Simulation summary

PET-OMAD-S (machine-learned potential) run on La2Pd3CuGa4 (P-4m2) (remark: doubtful: it relaxed to a cell whose proportions differ from the given one's by over 8%; without LO-TO splitting) finished: highest-frequency Γ mode without LO–TO splitting = 215 cm^-1
PET-OMat-S (machine-learned potential) run on cubic Na2LiFeH6 (sodium lithium iron hydride) (Fm-3m) (remark: without LO-TO splitting) finished: highest-frequency Γ mode without LO–TO splitting = 1797 cm^-1
MACE-MPA-0 (machine-learned potential) run on monoclinic Pb3Te4 (lead telluride) (C2/m) (remark: without LO-TO splitting) finished: highest-frequency Γ mode without LO–TO splitting = 149 cm^-1
PET-OMat-S (machine-learned potential) run on hexagonal Y3FeInS7 (yttrium iron indium sulfide) (P63) (remark: without LO-TO splitting) finished: highest-frequency Γ mode without LO–TO splitting = 367 cm^-1
r2SCAN+D3(BJ) run on monoclinic C14H10N2 (P21/c), under 1 GPa pressure (remark: without LO-TO splitting) finished: highest-frequency Γ mode without LO–TO splitting = 3570 cm^-1
MACE-MPA-0 (machine-learned potential) run on orthorhombic Hg2Mg3Se2Te3 (Imm2) (remark: without LO-TO splitting) finished: highest-frequency Γ mode without LO–TO splitting = 258 cm^-1
SevenNet-l3i5 (machine-learned potential) run on monoclinic YAuSn2S4 (yttrium gold tin sulfide) (P2/m) (remark: without LO-TO splitting) finished: highest-frequency Γ mode without LO–TO splitting = 261 cm^-1
SevenNet-0 (machine-learned potential) run on LaAg2BiO2Se2 (P4mm) (remark: without LO-TO splitting) finished: highest-frequency Γ mode without LO–TO splitting = 400 cm^-1